First-principles data

formula  symmetry  system  theory  remark  result
Cu2HgSnSe3S  Cm, monoclinic  -  GW (G₀W₀@HSE06)  -  theoretical bandgap 0.51 eV
ScMn4P2  P4_2/mnm, tetragonal  -  r2SCAN + spin-orbit coupling  -  magnetic anisotropy constant K 0.56 MJ/m³; E_MCA 0.082 meV per magnetic atom
Ni4RhPt4  I4/mmm, tetragonal  -  r2SCAN + spin-orbit coupling  -  orbital magnetic moment of nickel with spins along c 0.038 Bohr magnetons; orbital magnetic moment of rhodium with spins along c 0.057 Bohr magnetons; orbital magnetic moment of platinum with spins along c 0.111 Bohr magnetons; local orbital moment on Ni for spin quantisation along the a axis 0.016 Bohr magnetons; local orbital moment on Rh for spin quantisation along the a axis 0.097 Bohr magnetons; local orbital moment on Pt for spin quantisation along the a axis 0.113 Bohr magnetons
Zr3GeO8  I-42m, tetragonal  Gd_Zr, 2a position (0, 0, 0), optimal growth conditions for forming this defect  r2SCAN with HSE06 band edges  -  ΔH_f (E_F = E_VBM + E_g/2) -0.12 eV
ErSCl  Pmmn, orthorhombic  -  r2SCAN+rVV10 and r2SCAN  -  Fröhlich coupling constant α for holes 2.72; E_bind of the hole polaron 94 meV
VNiPt  Pmmm, orthorhombic  -  r2SCAN + spin-orbit coupling  -  orbital magnetic moment of nickel with spins along c 0.007 Bohr magnetons; orbital magnetic moment of nickel with spins along the b axis 0.005 Bohr magnetons
CsCo2Se2  I4/mmm, tetragonal  -  HSE06  -  theoretical smallest valence-to-conduction band separation at the same k-point 1.40 eV
Ba3In2O6  I4/mmm, tetragonal  Ba_In, optimal growth conditions for forming the defect  r2SCAN with HSE06 band edges  further charges may be stable  ΔH_f (E_F = E_VBM + E_g/2) 1.89 eV
Ag2CuAsO4  P1  -  r2SCAN  -  polaron effective mass m*_p (electron) 1.5 m0
SrPdPt2Si2  P-3m1  -  r2SCAN  -  electric field gradient V_zz at Pt 5.57 ×10²¹ V/m²; electric field gradient asymmetry η at the platinum nucleus 0.00
γ-Bi2MoO6(110) grown on cubic CsPbCl3(100)  -  -  r2SCAN+rVV10 with HSE06 band edges  this method missed its lab check  ΔE_c (Bi2MoO6 relative to CsPbCl3) 0.08 eV
MgAu2F12  C2/c, monoclinic  Mössbauer hyperfine parameters of 197Au  r2SCAN  -  Mössbauer quadrupole splitting of gold -0.33 mm/s; electric field gradient V_zz at Au -3.03 ×10²¹ V/m²; electric field gradient asymmetry η at the gold nucleus 0.29
TbVO3  P2_1/c, monoclinic  -  r2SCAN+U  -  shortest V–O bond length 1.98 Å; shortest Tb–O bond length 2.27 Å
La8RhIr3Au3  R-3m, rhombohedral  Mössbauer hyperfine parameters of 197Au  r2SCAN  -  Mössbauer quadrupole splitting of gold -0.23 mm/s; electric field gradient V_zz at Au -2.19 ×10²¹ V/m²; electric field gradient asymmetry η at the gold nucleus 0.10
Ba2TiSi2O8  P4bm, tetragonal  V_Si⁰, at the Si-rich extreme  r2SCAN  -  defect formation energy without geometry optimisation 15.64 eV; variation of the total magnetic moment 2 Bohr magnetons
Na5Hf2F13  C2/m  electrons  HSE06 + spin-orbit coupling  -  maximum power factor divided by relaxation time at 300 K with a Seebeck coefficient magnitude of at least 100 μV/K 4.2 ×10¹⁰ W/(m K² s)
PtSe2F  P-1, triclinic  -  r2SCAN+rVV10  -  root-mean-square displacement of platinum atoms along a at 298 K 0.074 Å; √⟨u_b²⟩ of Pt at 298 K 0.072 Å; root-mean-square displacement of platinum along the c axis at 298 K 0.095 Å; root-mean-square displacement of selenium atoms along a at 298 K 0.084 Å; √⟨u_b²⟩ of Se at 298 K 0.083 Å; root-mean-square displacement of selenium along the c axis at 298 K 0.102 Å
Ge32Sb32Se36 glass  -  -  r2SCAN with HSE06's shift  a learned potential made the glass; this method failed a lab check: Tauc gap, between like materials  theoretical optical band gap E_g from the Tauc plot 0.548 eV
VCr2Ga  P4_2/mmc, tetragonal  -  r2SCAN  -  electric field gradient V_zz at V 1.32 ×10²¹ V/m²; electric field gradient asymmetry η at the vanadium nucleus 0.78; magnitude of C_Q(V) 1.66 MHz; highest V NQR frequency 0.333 MHz; electric field gradient V_zz at Cr -1.35 ×10²¹ V/m²; electric field gradient asymmetry η at the chromium nucleus 0.59
Ba3Sr2Pt2  C2/m, monoclinic  -  r2SCAN  -  plasma frequency 1.98 eV; root-mean-square Fermi velocity 3.66 ×10⁵ m/s; figure of merit ρ_0λ 48.5 ×10⁻¹⁶ Ω m²; plasma frequency along the direction where it is lowest 1.70 eV; maximum plasma frequency 2.25 eV; resistivity–mean free path product along the best axis 38.1 ×10⁻¹⁶ Ω m²
Mg4Pd3Pt2  P-3m1, trigonal  -  r2SCAN  -  electric field gradient V_zz at Pt -8.19 ×10²¹ V/m²; electric field gradient asymmetry η at the platinum nucleus 0.00
orthorhombic BaSiO3(001) grown on tetragonal Bi2O2Se(112)  -  -  r2SCAN+rVV10 with HSE06 band edges  -  ΔE_c (BaSiO3 relative to Bi2O2Se) 3.39 eV
Ag2AuBr6  P2_1/c, monoclinic  Mössbauer hyperfine parameters of 197Au  r2SCAN+rVV10  -  Mössbauer quadrupole splitting of gold -0.59 mm/s; electric field gradient V_zz at Au -5.36 ×10²¹ V/m²; electric field gradient asymmetry η at the gold nucleus 0.47
Ag2Al2TeS3  C2  -  r2SCAN  -  one-dimensional rms displacement of Ag atoms at 298 K 0.174 Å; one-dimensional rms displacement of Al atoms at 298 K 0.106 Å; one-dimensional rms displacement of Te atoms at 298 K 0.119 Å; one-dimensional rms displacement of S atoms at 298 K 0.114 Å
Hf2IrCu  P4/mmm, tetragonal  -  r2SCAN  -  electric field gradient V_zz at Hf -16.6 ×10²¹ V/m²; electric field gradient asymmetry η at the hafnium nucleus 0.75; magnitude of C_Q(Hf) 1354 MHz; highest Hf NQR frequency 273 MHz; electric field gradient V_zz at Ir 17.6 ×10²¹ V/m²; electric field gradient asymmetry η at the iridium nucleus 0.00
AgBiCuO4  Imma, orthorhombic  -  r2SCAN  -  T_CW 28 K
rutile TiO2  -  Ir_Ti  r2SCAN with HSE06 band edges  further charges may be stable  (3+/2+) defect level above the top of the valence band 0.68 eV; (1+/0) defect level above the top of the valence band 1.61 eV; donor ionization energy (1+/0) 1.77 eV
TaNi12Ga3  P4/mmm, tetragonal  -  r2SCAN + spin-orbit coupling  -  orbital magnetic moment of tantalum with spins along c -0.002 Bohr magnetons; local orbital moment on Ta for spin quantisation along the a axis -0.001 Bohr magnetons
EuIrGe3  I4mm, tetragonal  -  r2SCAN+U  -  T_CW -23 K
Eu4As2O  I4/mmm, tetragonal  -  r2SCAN+U  -  T_CW 87 K
LaMg2PtGe  I4mm, tetragonal  -  r2SCAN  -  electric field gradient V_zz at Pt -22.2 ×10²¹ V/m²; electric field gradient asymmetry η at the platinum nucleus 0.00
Ti2CrNiRh2Al2  P-4m2, tetragonal  -  r2SCAN + spin-orbit coupling  -  magnetic anisotropy constant K -0.041 MJ/m³; E_MCA -0.014 meV per magnetic atom